Computed values

We ran DD-RSH-CAM on interstitial B in MgZn3Se4 in P-43m (an ordered alloy) and found that its nearest-neighbour B–Se distance, charge state +3 is 1.97 Å, its nearest-neighbour B–Zn distance, charge state +1 is 1.98 Å, its nearest-neighbour B–Se distance, charge state 0 is 1.87 Å and its nearest-neighbour B–Se distance, charge state -1 is 1.94 Å.